Simulation summary

At the HSE06 level, substitutional Gd on the Ga site in monoclinic Ga2O3 (on the 4i site with 6 O neighbours at a mean 2.00 Å, with the pure elements as reservoirs) (remark: the guest's 4f shell is frozen; not checked against measurements) shows a formation energy with Fermi level in mid gap of -2.85 eV, a most stable charge with Fermi level in mid gap of 0.00 e and a formation energy with Fermi level at valence band top (charge 0) of -2.85 eV.

According to rev-vdW-DF2 with HSE06 band edges, substitutional Cl on the O site in B-Ta2O5 (on the 4e site with 2 Ta neighbours at a mean 1.91 Å, with the pure elements as reservoirs) (remark: not converged with the cell's size; not checked against measurements) has a formation energy with Fermi level in mid gap of 1.97 eV and a most stable charge with Fermi level in mid gap of 1 e.

According to rev-vdW-DF2 with HSE06 band edges, substitutional Bi on the Y site in cubic Y2O3 (on the 8a site with 6 O neighbours at a mean 2.28 Å, with the pure elements as reservoirs) (remark: not checked against measurements) has a formation energy with Fermi level in mid gap of 6.28 eV and a most stable charge with Fermi level in mid gap of 0.00 e.

According to rev-vdW-DF2 with HSE06 band edges, substitutional Pd on the Si site in ordered Ge0.25Si0.75 (P-4m2) (an ordered alloy, on the 1c site with 4 Si neighbours at a mean 2.36 Å, with the pure elements as reservoirs) (remark: not checked against measurements) has a formation energy with Fermi level in mid gap of 0.92 eV and a most stable charge with Fermi level in mid gap of 0.00 e.

At the rev-vdW-DF2 with HSE06 band edges level, Al on Cd's site in wurtzite CdSe (P63mc) (with the pure elements as reservoirs) (remark: not checked against measurements) shows a formation energy with Fermi level in mid gap of -1.14 eV and a most stable charge with Fermi level in mid gap of 1 e.

According to rev-vdW-DF2 with HSE06 band edges, interstitial Si in LiNbO3-type LiTaO3 (with the pure elements as reservoirs) (remark: a lower state may be missing; the guest may have taken a host atom's site; not checked against measurements) has a formation energy with Fermi level in mid gap of -3.46 eV and a most stable charge with Fermi level in mid gap of 4 e.

According to rev-vdW-DF2 with HSE06 band edges, interstitial W in YAG (Y3Al5O12) (Ia-3d) (with the pure elements as reservoirs) (remark: a lower state may be missing; an unsure finite-size correction; not checked against measurements) has a formation energy with Fermi level in mid gap of 6.81 eV and a most stable charge with Fermi level in mid gap of 4 e.

At the HSE06 level, Li on Zr's site in ZrO2 (P42/nmc) (with the pure elements as reservoirs) (remark: a hybrid suits this metal reservoir poorly; not checked against measurements) shows a formation energy with Fermi level in mid gap of 6.80 eV, a most stable charge with Fermi level in mid gap of -3 e, a formation energy with Fermi level at valence band top (charge +2) of 7.77 eV, a formation energy with Fermi level at valence band top (charge -1) of 11.77 eV and a formation energy with Fermi level at valence band top (charge -3) of 15.41 eV.